DFT results

Calculations on the Ti2Co2Cu (101) surface (P4/mbm) (d_slab = 10.5 Å) with vdW-DF-cx yield a density of states within about 0.2 eV of the Fermi level of 0.757 states/eV per atom.

Calculations on the (10-10) surface of Sr2Au3Ga6 (P-62m) (20.3 Å film) with HSE06 yield a density of states within about 0.2 eV of the Fermi level of 0.327 states/eV per atom.

With HSE06, we obtain for the HfGaAl (001) surface (P4/nmm) (d_slab = 7.0 Å) a density of states within about 0.2 eV of the Fermi level of 0.718 states/eV per atom.

With HISS, we obtain for the Ta8Pd (100) surface (I4/mmm) (d_slab = 14.4 Å) a density of states within about 0.2 eV of the Fermi level of 0.682 states/eV per atom.

With PBEsol, we obtain for the (100) surface of Hf2TiCrN4 (I-4m2) (6.6 Å film) a density of states within about 0.2 eV of the Fermi level of 0.391 states/eV per atom and a largest spin moment on one atom of 2.561 μB.

With rev-vdW-DF2, we obtain for the Au4Ag3In2 (001) surface (C2/m) (d_slab = 8.4 Å) a density of states within about 0.2 eV of the Fermi level of 0.369 states/eV per atom.

With r2SCAN+SOC, we obtain for LaYRuPd (F-43m) a density of states within about 0.2 eV of the Fermi level of 0.558 states/eV per atom and a mean Fermi velocity of 3.845 10⁵ m/s.

Calculations on the (110) surface of MgZr3Ti2 (P4/mmm) (4.3 Å film) with LDA yield a density of states within about 0.2 eV of the Fermi level of 1.190 states/eV per atom.

With r2SCAN, we obtain for the Heusler TiFe2Al (110) surface (d_slab = 4.1 Å) (remark: doubtful) a density of states within about 0.2 eV of the Fermi level of 0.680 states/eV per atom, a spin polarisation near the Fermi level of -61.77 % and a largest spin moment on one atom of 2.400 μB.

With PBEsol, we obtain for the Ti4N5 (100) surface (I4/m) (d_slab = 13.2 Å) a density of states within about 0.2 eV of the Fermi level of 0.209 states/eV per atom.

Calculations on the ScAuZnIn (110) surface (F-43m) (d_slab = 9.4 Å) with PBEsol yield a density of states within about 0.2 eV of the Fermi level of 0.488 states/eV per atom.

With LDA, we obtain for TiCuB (Cmcm) a density of states within about 0.2 eV of the Fermi level of 0.368 states/eV per atom.

Calculations on the Sc3IrRh2Sn3 (10-10) surface (P-62m) (d_slab = 19.2 Å) with PBEsol yield a density of states within about 0.2 eV of the Fermi level of 0.700 states/eV per atom.

Calculations on the (11-20) surface of Ni2In3 (P-3m1) (4.4 Å film) with AM05 (remark: doubtful) yield a density of states within about 0.2 eV of the Fermi level of 0.608 states/eV per atom.

Calculations on the LaN2 (110) surface (Fm-3m) (d_slab = 8.1 Å) with r2SCAN yield a density of states within about 0.2 eV of the Fermi level of 0.640 states/eV per atom.

With r2SCAN, we obtain for Ag4CuAl3 (P2/m) a density of states within about 0.2 eV of the Fermi level of 0.237 states/eV per atom.

With r2SCAN, we obtain for the IrRhZn4Si2 (11-20) surface (P-6m2) (d_slab = 10.1 Å) a density of states within about 0.2 eV of the Fermi level of 0.295 states/eV per atom.

Calculations on the V8Ir (110) surface (I4/mmm) (d_slab = 12.6 Å) with HSE06 yield a density of states within about 0.2 eV of the Fermi level of 0.731 states/eV per atom.

Calculations on the Ca2AgIn (110) surface (Fm-3m) (d_slab = 7.9 Å) with r2SCAN yield a density of states within about 0.2 eV of the Fermi level of 0.711 states/eV per atom.

With HSE06, we obtain for VW2GeSi5 (Fmm2) a density of states within about 0.2 eV of the Fermi level of 0.265 states/eV per atom.

With r2SCAN, we obtain for Co2Ni (I4/mmm) a density of states within about 0.2 eV of the Fermi level of 0.813 states/eV per atom, a mean Fermi velocity of 3.892 10⁵ m/s, a spin polarisation near the Fermi level of -69.27 % and a largest spin moment on one atom of 1.913 μB.

Calculations on a (100)-oriented film of BaMnN3 (≈8-Å-thick layer with the outermost Mn substituted by Tc, indices in the ordered crystal's lattice basis) with HSE06 yield a density of states within about 0.2 eV of the Fermi level of 0.304 states/eV per atom.

Calculations on the Y5PdIn4 (101) surface (P4/mmm) (d_slab = 13.8 Å) with HSE06 yield a density of states within about 0.2 eV of the Fermi level of 0.581 states/eV per atom.

With HSE06, we obtain for the Au2Cu2Sn3Bi (11-20) surface (P3m1) (d_slab = 10.7 Å) a density of states within about 0.2 eV of the Fermi level of 0.353 states/eV per atom.

With SOGGA, we obtain for the (100) surface of Zr4CoPt (I422) (6.5 Å film) a density of states within about 0.2 eV of the Fermi level of 1.278 states/eV per atom.

With TASK, we obtain for the (010) surface of Mg3Ga2Al (Ibam) (7.1 Å film) a density of states within about 0.2 eV of the Fermi level of 0.244 states/eV per atom.

With r2SCAN, we obtain for the Co4PdNi (110) surface (Amm2) (d_slab = 5.4 Å) a density of states within about 0.2 eV of the Fermi level of 0.917 states/eV per atom, a spin polarisation near the Fermi level of -71.78 % and a largest spin moment on one atom of 2.098 μB.

Calculations on NdCoSb2 (P4/nmm) with HSE06 yield a density of states within about 0.2 eV of the Fermi level of 1.027 states/eV per atom, a spin polarisation near the Fermi level of 78.63 % and a largest spin moment on one atom of 3.374 μB.

Calculations on the BaPd2SnSb (100) surface (P4/nmm) (d_slab = 9.3 Å) with HISS yield a density of states within about 0.2 eV of the Fermi level of 0.522 states/eV per atom.

With HISS, we obtain for Zr4TaN4 (I4/m) a density of states within about 0.2 eV of the Fermi level of 0.208 states/eV per atom.

With TASK, we obtain for the NiCu4Al5 (101) surface (P4/mmm) (d_slab = 11.6 Å) a density of states within about 0.2 eV of the Fermi level of 0.270 states/eV per atom.

Calculations on Ti2NbC2N (I4mm) with vdW-DF3-opt2 yield a density of states within about 0.2 eV of the Fermi level of 0.360 states/eV per atom.